Calculated properties

At the PBEsol on HSE06 geometries level, a C substitutional on Si paired with a Hf substitutional on Si (CSi–HfSi) in β-silicon nitride (charge +1, spin 1/2, about C1 symmetry, nucleus: Si with 4 N at 1.73 Å, 1.73 Å from the atom with the most spin) (remark: the isotropic part lacks core polarization) shows an isotropic ²⁹Si hyperfine coupling a of 24.2 MHz and an axial ²⁹Si hyperfine coupling b (A∥ = a + 2b) of 0.70 MHz.